Computed values

TiSi2C3 (space group Imm2) by HSE06 (remark: doubtful) -> hole conductivity effective mass (directional harmonic mean) 0.873 m_e
Co2P2SeS (space group P21) by PBEsol+U (remark: doubtful) -> hole conductivity effective mass (directional harmonic mean) 0.326 m_e
Ge3SnTe4 (space group R-3m) by BEEF-vdW (remark: doubtful: the gap is so narrow that the bands may be inverted) -> hole conductivity effective mass (directional harmonic mean) 0.025 m_e
HgSnS2 (space group P63mc) by rVV10 -> hole conductivity effective mass (directional harmonic mean) 1.139 m_e, Voigt–Reuss–Hill shear modulus 7.72 GPa, E_VRH 21.46 GPa, stiffness matrix element C11 40.43 GPa, stiffness matrix element C12 29.63 GPa
ScZrTaO6 (space group P42nm) by PBEsol -> hole conductivity effective mass (directional harmonic mean) 2.048 m_e, Voigt–Reuss–Hill shear modulus 96.38 GPa, E_VRH 250.7 GPa, stiffness matrix element C11 260.7 GPa, stiffness matrix element C12 183.2 GPa
NaLi2TlI4 (space group Cmmm) by PBEsol -> hole conductivity effective mass (directional harmonic mean) 1.088 m_e, highest Γ-point phonon frequency of the simulation cell 214.6 cm⁻¹
BaMgBiF (space group P4/nmm) by MN15-L (remark: doubtful) -> hole conductivity effective mass (directional harmonic mean) 0.379 m_e
Ca2SiSe2S2 (space group Cc) by LDA -> hole conductivity effective mass (directional harmonic mean) 1.168 m_e
MgZnCdHgSe4 (space group I-4) by rev-vdW-DF2 -> hole conductivity effective mass (directional harmonic mean) 0.147 m_e
half-Heusler TiPdGe by GLLB-SC -> hole conductivity effective mass (directional harmonic mean) 0.805 m_e
K2MgCdP2 (space group P-4m2) by rMGGAC (remark: doubtful) -> hole conductivity effective mass (directional harmonic mean) 0.694 m_e
GeBi2Te4 (space group R3m) by r²SCAN+rVV10 -> hole conductivity effective mass (directional harmonic mean) 0.290 m_e
BeCdGe2P4 (space group I-4) by LDA -> hole conductivity effective mass (directional harmonic mean) 0.223 m_e
CsClF (space group I4/mmm) by r2SCAN (remark: doubtful) -> hole conductivity effective mass (directional harmonic mean) 5.199 m_e
Rb2KTlI4 (space group P2/m) by rev-vdW-DF2 (remark: doubtful) -> hole conductivity effective mass (directional harmonic mean) 1.527 m_e
Zn6S4SeTe (space group P3m1) by r²SCAN+D4 -> hole conductivity effective mass (directional harmonic mean) 0.325 m_e
stannite Cu2ZnSiS4 (space group I-42m) by r2SCAN -> hole conductivity effective mass (directional harmonic mean) 0.605 m_e
MgSnPAs (space group I212121) by LDA -> hole conductivity effective mass (directional harmonic mean) 0.200 m_e
P2SSe2 (space group C2/m) by LDA (remark: doubtful: it relaxed to a cell whose proportions differ from the given one's by over 8%) -> hole conductivity effective mass (directional harmonic mean) 0.327 m_e, Voigt–Reuss–Hill shear modulus 37.66 GPa, E_VRH 87.78 GPa, polycrystalline Poisson's ratio ν (Hill average) 0.165
BaSrPb2O6 (space group Imm2) by LDA (remark: doubtful) -> hole conductivity effective mass (directional harmonic mean) 0.836 m_e
Sc4GaAs5 (space group Imm2) by optB88-vdW -> hole conductivity effective mass (directional harmonic mean) 1.073 m_e
Sc2InAuO6 (space group P-1) by PBEsol (remark: doubtful) -> hole conductivity effective mass (directional harmonic mean) 3.321 m_e
LiCuGa2Se4 (space group I-42m) by r2SCAN -> hole conductivity effective mass (directional harmonic mean) 0.465 m_e
BaMg3SnN4 (space group Cm) by PBEsol (remark: doubtful) -> hole conductivity effective mass (directional harmonic mean) 0.983 m_e